DFT results

r2SCAN+rVV10 run on Hg1 O3 V1 (space group #2) finished: pressure coefficient of the band gap dE_g/dP = -98.6 meV/GPa, computed band-gap deformation potential dE_g/d ln V = 3.91 eV, computed V(∂Eg^dir/∂V) = 3.12 eV, B = 39.6 GPa
r²SCAN run on Ca2 La1 Y1 (space group #99) finished: net magnetization = 0.18 Bohr magnetons per atom
r2SCAN+rVV10 run on Hg2 S6 Ta1 V2 (space group #2) finished: Ta local moment = 0.13 Bohr magnetons, V local moment = 1.47 Bohr magnetons
r2SCAN+U run on Cu1 Ni2 O8 P2 (space group #14) finished: electron eff. mass (12° off the (100) normal) = 3.7 m₀, electron effective mass along [010] = 6.5 m₀, conduction-band effective mass at 12° from the c axis = 30 m₀
r²SCAN run on Cu12 Sr1 (space group #139) finished: ε1 at 633 nm = -10, dielectric loss factor ε″ at 633 nm wavelength = 11
r²SCAN run on Ir1 Nb2 Ti1 (space group #40) finished: width of the hyperbolic frequency range = 0.00 eV, absorptive part ε2 of the interband dielectric function averaged from 800 to 2500 nm = 56
HSE run on Ca1 Fe1 Li3 N3 (space group #148) finished: computed bandgap = 0.00 eV
r²SCAN run on Li10 O9 Zn4 (space group #137) finished: mean Bader basin volume V_Bader of Li = 2.9 Å3, mean Bader basin volume V_Bader of Zn = 11.0 Å3, mean Bader basin volume V_Bader of O = 15.9 Å3
r²SCAN run on Ga2 In1 Sr5 (space group #140) finished: shear modulus of elasticity = 14.1 GPa, modulus of elasticity = 35.8 GPa, lateral contraction ratio ν = 0.27, crystal density = 3.91 g/cm3, B = 25.5 GPa, elastic anisotropy (universal index) = 1.2
r²SCAN run on F7 In1 Li4 (space group #216) finished: computed bandgap = 6.64 eV
r2SCAN+rVV10 run on C7H8O2S2 (space group P21/c) finished: carbon 2p occupation number per atom = 2.9, centroid of the occupied C 2p PDOS (E_VBM = 0) = -5.06 eV, hydrogen 1s occupation number per atom = 0.7, centroid of the occupied H 1s PDOS (E_VBM = 0) = -5.58 eV, oxygen 2p occupation number per atom = 4.8, centroid of the occupied O 2p PDOS (E_VBM = 0) = -4.14 eV
r²SCAN run on Th5Sn4 (space group P63/mcm) finished: intraband plasma frequency = 2.63 eV, rms band velocity at the Fermi level = 3.60 ×10⁵ m/s, interconnect figure of merit ρλ = 27.6 ×10⁻¹⁶ Ω m², ωp,min = 1.92 eV, largest intraband plasma frequency = 3.65 eV, ρλ along the most favorable axis = 15.3 ×10⁻¹⁶ Ω m²